am-Ga2O3, Ga atom (bonded to 4 O; 3.86 Å from the defect) at an O vacancy holding one H (charge +1; as H on metal; the missing O was bonded to 3 Ga; nearest metals Ga at 1.9 Å, Ga at 2.2 Å, Ga at 2.2 Å, Ga at 3.2 Å and Ga at 3.4 Å) by LAK on r²SCAN geometries (remark: such values missed their lab check; a learned potential made the glass) -> quadrupole coupling C_Q of ⁷¹Ga -31.3 MHz
In-Ga-Zn oxide (amorphous, 1:2:1 metal atomic ratio), Ga atom (bonded to 5 O; 2.91 Å from the defect) at interstitial H (charge -1; as a hydroxyl; nearest metals Zn at 2.5 Å, Zn at 2.5 Å, Ga at 2.6 Å, Ga at 2.6 Å and Ga at 2.9 Å) by DFT (r2SCAN) (remark: such values missed their lab check; a learned potential made the glass; metals trap two of the electrons, and in HSE06 such forms are almost never as stable as charge +1; includes a lasting rearrangement of the glass) -> quadrupole coupling C_Q of ⁷¹Ga 20.2 MHz, field-gradient asymmetry η 0.54
amorphous Ga-Zn-O with Ga:Zn = 1:2, Ga atom (bonded to 4 O; 3.35 Å from the defect) at an O vacancy holding one H (charge -1; as H on metal; the missing O was bonded to 1 Ga and 3 Zn; nearest metals Ga at 1.7 Å, Zn at 1.9 Å, Zn at 2.1 Å, Zn at 2.3 Å and Ga at 3.5 Å) by HSE06 on r²SCAN geometries (remark: such values missed their lab check; a learned potential made the glass; metals trap two of the electrons, and in HSE06 such forms are almost never as stable as charge +1) -> quadrupole coupling C_Q of ⁷¹Ga 11.4 MHz
amorphous In-Ga-O with In:Ga = 1:1, Ga atom (bonded to 4 O; to 5 O without the defect; 2.41 Å from the defect) at an O vacancy (charge 0; the missing O was bonded to 3 In and 1 Ga; nearest metals In at 1.6 Å, In at 2.0 Å, Ga at 2.4 Å, In at 2.4 Å and In at 3.7 Å) by HSE06 on r²SCAN geometries (remark: such values missed their lab check; a learned potential made the glass) -> quadrupole coupling C_Q of ⁷¹Ga 27.5 MHz